formula  symmetry  method  volume [Å³/atom]
AcHLiP  P4/nmm, tetragonal  HSE06  18.3